compound & symmetry & case & method & remark & result \\
\hline
α-Al₂O₃ & - & V(O)–Mg(Al) complex, in its lowest form at each charge & DFT-HSE06 & the supercell may bias an open shell's anisotropy; not checked against measurements & transition level above the valence band top at a hydrostatic volume change of -1.5% (0/-1) 4.635 eV; transition level above the valence band top at a hydrostatic volume change of +1.5% (0/-1) 4.657 eV; transition level above the valence band top at -2% biaxial strain in the (001) plane (0/-1) 4.570 eV; transition level above the valence band top at +2% biaxial strain in the (001) plane (0/-1) 4.517 eV; transition level above the valence band top at -1% strain under uniaxial stress along [100] in the most favourable orientation (0/-1) 4.647 eV; transition level above the valence band top at +1% strain under uniaxial stress along [100] in the most favourable orientation (0/-1) 4.634 eV \\
monoclinic ordered Hf₀.₅Zr₀.₅O₂ & Pc & Hᵢ–Ti(Hf) complex, an ordered alloy, in its lowest form at each charge & DFT-HSE06 & the supercell may bias an open shell's anisotropy; not checked against measurements & transition level above the valence band top at a hydrostatic volume change of -1.5% (0/-2) 4.300 eV; transition level above the valence band top at a hydrostatic volume change of +1.5% (0/-2) 4.241 eV; transition level above the valence band top at -2% biaxial strain in the (001) plane (0/-2) 4.280 eV; transition level above the valence band top at +2% biaxial strain in the (001) plane (0/-2) 4.245 eV; transition level above the valence band top at -1% strain under uniaxial stress along [100] (0/-2) 4.236 eV; transition level above the valence band top at +1% strain under uniaxial stress along [100] (0/-2) 4.293 eV \\
diamond cubic Si & - & Cᵢ–Al(Si) complex, in its lowest form at each charge & DFT-HSE06 & - & transition level above the valence band top at a hydrostatic volume change of -1.5% (0/-1) 0.785 eV; transition level above the valence band top at a hydrostatic volume change of +1.5% (0/-1) 0.777 eV; transition level above the valence band top at -2% biaxial strain in the (001) plane in the most favourable orientation (0/-1) 0.626 eV; transition level above the valence band top at +2% biaxial strain in the (001) plane in the most favourable orientation (0/-1) 0.573 eV; transition level above the valence band top at -1% strain under uniaxial stress along [110] in the most favourable orientation (0/-1) 0.713 eV; transition level above the valence band top at +1% strain under uniaxial stress along [110] in the most favourable orientation (0/-1) 0.696 eV \\
wurtzite GaN & P6₃mc & Nᵢ, in its lowest form at each charge & DFT-HSE06 & not checked against measurements & transition level above the valence band top at a hydrostatic volume change of -1.5% (0/-1) 2.606 eV; transition level above the valence band top at a hydrostatic volume change of +1.5% (0/-1) 2.588 eV; transition level above the valence band top at -2% biaxial strain in the (001) plane (0/-1) 2.560 eV; transition level above the valence band top at +2% biaxial strain in the (001) plane (0/-1) 2.483 eV; transition level above the valence band top at -1% strain under uniaxial stress along [100] in the most favourable orientation (0/-1) 2.542 eV; transition level above the valence band top at +1% strain under uniaxial stress along [100] in the most favourable orientation (0/-1) 2.565 eV \\
zircon-type HfO₄Si & - & Hᵢ–B(Si) complex, in its lowest form at each charge & DFT-HSE06 & the supercell may bias an open shell's anisotropy; not checked against measurements & transition level above the valence band top at a hydrostatic volume change of -1.5% (+1/0) 0.628 eV; transition level above the valence band top at a hydrostatic volume change of +1.5% (+1/0) 0.587 eV; transition level above the valence band top at -2% biaxial strain in the (001) plane (+1/0) 0.613 eV; transition level above the valence band top at +2% biaxial strain in the (001) plane (+1/0) 0.598 eV; transition level above the valence band top at -1% strain under uniaxial stress along [100] in the most favourable orientation (+1/0) 0.637 eV; transition level above the valence band top at +1% strain under uniaxial stress along [100] in the most favourable orientation (+1/0) 0.635 eV \\
anatase O₂Ti & - & Bi(Ti), in its lowest form at each charge & DFT-HSE06 & not checked against measurements & transition level above the valence band top at a hydrostatic volume change of -1.5% (+1/-1) 2.767 eV; transition level above the valence band top at -1% strain under uniaxial stress along [100] (+1/-1) 2.717 eV \\
cubic diamond (C) & - & Hᵢ–Al(C) complex, in its lowest form at each charge & DFT-HSE06 & the pair may not be bound & transition level above the valence band top at a hydrostatic volume change of -1.5% (-1/-2) 4.971 eV; transition level above the valence band top at a hydrostatic volume change of +1.5% (-1/-2) 4.909 eV; transition level above the valence band top at -2% biaxial strain in the (001) plane in the most favourable orientation (-1/-2) 4.780 eV; transition level above the valence band top at +2% biaxial strain in the (001) plane in the most favourable orientation (-1/-2) 4.567 eV; transition level above the valence band top at -1% strain under uniaxial stress along [110] in the most favourable orientation (-1/-2) 4.881 eV; transition level above the valence band top at +1% strain under uniaxial stress along [110] in the most favourable orientation (-1/-2) 4.819 eV \\
cubic Sc2O3 & Ia-3 & vacancy of Sc next to interstitial H, in its lowest form at each charge & DFT-HSE06 & the pair may not be bound; its two charges lie on unlike sites or axes; not checked against measurements & transition level above the valence band top at a hydrostatic volume change of -1.5% (-2/-4) 5.294 eV; transition level above the valence band top at a hydrostatic volume change of +1.5% (-2/-4) 5.104 eV; transition level above the valence band top at -2% biaxial strain in the (001) plane in the most favourable orientation (-2/-4) 5.311 eV; transition level above the valence band top at +2% biaxial strain in the (001) plane in the most favourable orientation (-2/-4) 5.002 eV; transition level above the valence band top at -1% strain under uniaxial stress along [110] in the most favourable orientation (-2/-4) 5.218 eV; transition level above the valence band top at +1% strain under uniaxial stress along [110] in the most favourable orientation (-2/-4) 5.149 eV \\
β-N₄Si₃ & - & Oᵢ–O(N) complex, in its lowest form at each charge & DFT-HSE06 & its two charges lie on unlike sites or axes; not checked against measurements & transition level above the valence band top at a hydrostatic volume change of -1.5% (-1/-3) 5.601 eV; transition level above the valence band top at a hydrostatic volume change of +1.5% (-1/-3) 5.522 eV; transition level above the valence band top at -1% strain under uniaxial stress along [100] in the most favourable orientation (-1/-3) 5.559 eV; transition level above the valence band top at +1% strain under uniaxial stress along [100] in the most favourable orientation (-1/-3) 5.564 eV \\
monoclinic O₂Zr & P2₁/c & Ag(Zr), in its lowest form at each charge & DFT-HSE06 & the supercell may bias an open shell's anisotropy; not checked against measurements & transition level above the valence band top at a hydrostatic volume change of -1.5% (-1/-2) 2.145 eV; transition level above the valence band top at a hydrostatic volume change of +1.5% (-1/-2) 2.021 eV; transition level above the valence band top at -2% biaxial strain in the (001) plane (-1/-2) 2.268 eV; transition level above the valence band top at +2% biaxial strain in the (001) plane (-1/-2) 1.897 eV; transition level above the valence band top at -1% strain under uniaxial stress along [100] (-1/-2) 2.138 eV; transition level above the valence band top at +1% strain under uniaxial stress along [100] (-1/-2) 2.009 eV \\
zinc-blende AsGa & F4̄3m & Cl(As), in its lowest form at each charge & DFT-HSE06 & - & transition level above the valence band top at a hydrostatic volume change of -1.5% (+2/0) 1.066 eV; transition level above the valence band top at a hydrostatic volume change of +1.5% (+2/0) 1.138 eV; transition level above the valence band top at -2% biaxial strain in the (001) plane in the most favourable orientation (+2/0) 0.819 eV; transition level above the valence band top at -1% strain under uniaxial stress along [110] in the most favourable orientation (+2/0) 0.968 eV; transition level above the valence band top at +1% strain under uniaxial stress along [110] in the most favourable orientation (+2/0) 1.065 eV \\
monoclinic HfO2 & P21/c & Mg on Hf's site next to interstitial Cu, in its lowest form at each charge & DFT-HSE06 & the supercell may bias an open shell's anisotropy; not checked against measurements & transition level above the valence band top at a hydrostatic volume change of -1.5% (0/-1) 3.204 eV; transition level above the valence band top at a hydrostatic volume change of +1.5% (0/-1) 3.164 eV; transition level above the valence band top at -2% biaxial strain in the (001) plane (0/-1) 3.191 eV; transition level above the valence band top at +2% biaxial strain in the (001) plane (0/-1) 3.191 eV; transition level above the valence band top at -1% strain under uniaxial stress along [100] (0/-1) 3.193 eV; transition level above the valence band top at +1% strain under uniaxial stress along [100] (0/-1) 3.171 eV \\